Cs$_{3}$SeF [Pm$\bar{3}$m]
functional: HSE06
theoretical smallest direct gap: 3.01 eV

LiTaO3 [Im-3]
functional: r2SCAN
theoretical smallest direct gap: 3.70 eV
measured: LiTaO3 (R3c): smallest direct gap = 4.9 eV (298 K)

NdAgSe2 [P-421m]
functional: HSE06
remark: 4f levels left out
theoretical smallest direct gap: 1.79 eV

Li$_{4}$Ba$_{3}$As$_{4}$ [Immm]
functional: HSE06
theoretical smallest direct gap: 0.67 eV